Task: estimate the r2SCAN meta-GGA result for cubic RhCu₇ in Fm-3m (+2% (001) biaxial strain, out-of-plane dimension fixed).
Answer: density of states within about 0.2 eV of the Fermi energy 0.445 states/eV per atom, strain energy 10.18 meV per atom and mean in-plane stress σ∥ (positive = tensile) 6.557 GPa

Task: estimate the MS1 result for orthorhombic ScPtAuCu in Pmmm (+2.25% (001) biaxial strain, out-of-plane dimension fixed).
Answer: density of states within about 0.2 eV of the Fermi energy 0.486 states/eV per atom, mean carrier speed at the Fermi energy 5.108 10⁵ m/s, strain energy 14.59 meV per atom and mean in-plane stress σ∥ (positive = tensile) 7.465 GPa

Task: estimate the r2SCAN meta-GGA result for orthorhombic Nb₄Ir₃Rh in Pmmm.
Answer: density of states within about 0.2 eV of the Fermi energy 0.782 states/eV per atom

Task: estimate the r2SCAN+SOC result for trigonal Ca₂PdAu₃In₂ in P3m1 (at a pressure of 4 GPa).
Answer: density of states within about 0.2 eV of the Fermi energy 0.450 states/eV per atom

Q: What does DFT (PBEsol) give for tetragonal Au₂NiSn in P4/mmm?
A: The density of states within about 0.2 eV of the Fermi energy is 0.614 states/eV per atom.

Q: What does DFT (PBEsol) give for orthorhombic LaLu₅IrS₂ in Amm2?
A: The density of states within about 0.2 eV of the Fermi energy is 0.861 states/eV per atom.

Q: What does DFT (PBEsol) give for tetragonal La₂Ir₄GeSi₃ in P-4m2 (-3.6% (001) biaxial strain, out-of-plane dimension fixed) (remark: doubtful)?
A: The density of states within about 0.2 eV of the Fermi energy is 0.564 states/eV per atom.

Task: estimate the rev-vdW-DF2 result for trigonal VTi₂S₂Se₄ in P3m1.
Answer: density of states within about 0.2 eV of the Fermi energy 0.409 states/eV per atom, spin polarisation of the electronic states near the Fermi level -38.60 % and largest on-site spin moment 0.654 μB

Q: What does r2SCAN meta-GGA give for tetragonal Mn₂NiIn₃ in P4/mmm?
A: The density of states within about 0.2 eV of the Fermi energy is 0.548 states/eV per atom, the spin polarisation of the electronic states near the Fermi level is -44.30 % and the largest on-site spin moment is 3.760 μB.

Task: estimate the DFT-LDA result for tetragonal MgRuCo₂C in P4/mmm (+3% (001) biaxial strain, out-of-plane dimension fixed).
Answer: density of states within about 0.2 eV of the Fermi energy 1.079 states/eV per atom, spin polarisation of the electronic states near the Fermi level -50.52 %, largest on-site spin moment 0.809 μB, spin-orbit-induced magnetic anisotropy energy (positive for an easy axis) -0.058 meV per atom, uniaxial magnetocrystalline anisotropy constant Ku (positive for easy axis) -0.809 MJ/m³ and orbital moment m_orb of the most strongly magnetic element 0.023 μB

Q: What does DFT (PBEsol) give for Lu3Si7 in Cmmm?
A: The density of states within about 0.2 eV of the Fermi energy is 0.236 states/eV per atom, the Hill shear modulus is 66.02 GPa, the Young's modulus E in the Hill approximation is 160.9 GPa, the polycrystalline Poisson's ratio ν (Hill average) is 0.218, the polycrystalline longitudinal sound velocity is 5.095 km/s and the transverse sound velocity vt of the polycrystalline aggregate is 3.058 km/s.

Q: What does v2-sregTM give for trigonal FePtPd₂ in P3m1 (lattice parameters set to FeCoPd₂ values)?
A: The density of states within about 0.2 eV of the Fermi energy is 0.875 states/eV per atom, the mean carrier speed at the Fermi energy is 3.761 10⁵ m/s, the spin polarisation of the electronic states near the Fermi level is 2.55 % and the largest on-site spin moment is 2.883 μB.

Q: What does SOGGA give for monoclinic Sc₄AsSb₂Bi in P2/m (at a pressure of 1 GPa)?
A: The density of states within about 0.2 eV of the Fermi energy is 0.194 states/eV per atom.

Q: What does DFT-LDA give for monoclinic Hg₄SSe₃ in C2/m?
A: The density of states within about 0.2 eV of the Fermi energy is 0.489 states/eV per atom.

Q: What does optB88-vdW give for orthorhombic NbW in Amm2 (+0.8% uniaxial strain parallel to [001])?
A: The density of states within about 0.2 eV of the Fermi energy is 0.615 states/eV per atom.

Task: estimate the r2SCAN meta-GGA result for orthorhombic Zr₂ScRh₃ in Immm.
Answer: density of states within about 0.2 eV of the Fermi energy 0.598 states/eV per atom

Task: estimate the DFT-LDA result for monoclinic Ir₇Ga₃ in C2/m.
Answer: density of states within about 0.2 eV of the Fermi energy 1.019 states/eV per atom

Q: What does rMS-RPBEl give for trigonal TiW₂S₂Se₄ in P3m1?
A: The density of states within about 0.2 eV of the Fermi energy is 0.254 states/eV per atom.

Task: estimate the HSE06 hybrid DFT result for orthorhombic NiOBr in Pmmn.
Answer: density of states within about 0.2 eV of the Fermi energy 0.206 states/eV per atom, spin polarisation of the electronic states near the Fermi level 100 % and largest on-site spin moment 1.257 μB

Q: What does SOGGA11 give for monoclinic HfNbSe₂Te₂ in C2/m ((100)-plane biaxial strain: +0.5%)?
A: The density of states within about 0.2 eV of the Fermi energy is 0.494 states/eV per atom.

Task: estimate the r2SCAN+SOC result for tetragonal HfTa₂Ge₂ in P4/mbm (-2% uniaxial strain parallel to [110]).
Answer: density of states within about 0.2 eV of the Fermi energy 0.222 states/eV per atom

Q: What does r2SCAN meta-GGA give for tetragonal SrRhHgGa₂ in P4/mmm?
A: The density of states within about 0.2 eV of the Fermi energy is 0.554 states/eV per atom.

Q: What does SCAN+rVV10 give for hexagonal TiFeSi in P6₃/mmc?
A: The density of states within about 0.2 eV of the Fermi energy is 0.753 states/eV per atom.

Task: estimate the r2SCAN+SOC result for Sc3RuGa2Zn3 in P-62m.
Answer: density of states within about 0.2 eV of the Fermi energy 0.844 states/eV per atom

Q: What does SG4 give for trigonal Ni₂Ag₂In₅Bi in P3m1?
A: The density of states within about 0.2 eV of the Fermi energy is 0.475 states/eV per atom.

Task: estimate the rSCAN result for tetragonal IrCoAl₂ in P4/mmm (lattice parameters set to IrCoGa₂ values).
Answer: density of states within about 0.2 eV of the Fermi energy 0.257 states/eV per atom, mean carrier speed at the Fermi energy 5.798 10⁵ m/s, spin polarisation of the electronic states near the Fermi level 44.17 % and largest on-site spin moment 0.681 μB

Task: estimate the DFT (PBEsol) result for HfZrTi2N4 in R3m.
Answer: density of states within about 0.2 eV of the Fermi energy 0.337 states/eV per atom

Q: What does DFT-LDA give for cubic ZrPdPtTl in F-43m?
A: The density of states within about 0.2 eV of the Fermi energy is 0.641 states/eV per atom and the mean carrier speed at the Fermi energy is 4.512 10⁵ m/s.

Q: What does DFT-LDA give for trigonal NbW₂Se₄Te₂ in P3m1?
A: The density of states within about 0.2 eV of the Fermi energy is 0.499 states/eV per atom.

Q: What does r2SCAN meta-GGA give for tetragonal V₂P in I4/mcm?
A: The density of states within about 0.2 eV of the Fermi energy is 0.875 states/eV per atom.

Q: What does MVS give for orthorhombic TaW₃Cu₂ in Cmmm (+1.5% uniaxial strain parallel to [010])?
A: The density of states within about 0.2 eV of the Fermi energy is 0.689 states/eV per atom.

Task: estimate the rMS-RPBEl result for tetragonal Nb₂Pd₃Ag in P4mm.
Answer: density of states within about 0.2 eV of the Fermi energy 0.639 states/eV per atom